Computed values

harmonic transition-state theory on r2SCAN+rVV10//rev-vdW-DF2 predicts that the surface reaction CF3C(O)CC(CF)O* → CC(O)CC(CF3)O* + F* over θ-CuAl2(101) (Al/Cu termination) (remark: the same calculation in rev-vdW-DF2 missed its lab check on barriers) has a log10 of the forward rate coefficient in s⁻¹ at 200 °C of 11.1, a log10 of the forward rate coefficient in s⁻¹ at 300 °C of 11.5, a log10 of the forward rate coefficient in s⁻¹ at 400 °C of 11.8 and a log10 of the reverse reaction rate per site in s⁻¹ at unit coverages and 300 °C of -10.3.